Computed values

Calculations on AlRuCoTa (F-43m) with DFT (r2SCAN) yield a largest sphere-integrated spin magnetic moment of 1.35 Bohr magnetons. Calculations on WTaSe4 (Pm) with r2SCAN+rVV10 yield a largest sphere-integrated spin magnetic moment of 0.19 Bohr magnetons. With DFT (r2SCAN), we obtain for CaCo2SbN (Cmcm) a largest sphere-integrated spin magnetic moment of 1.08 Bohr magnetons and an energy of the most stable non-altermagnetic spin configuration with respect to the most stable altermagnetic one of -62 meV per magnetic atom. Calculations on Ir2MnGa (P4/mmm) with DFT (r2SCAN) yield a largest sphere-integrated spin magnetic moment of 3.75 Bohr magnetons.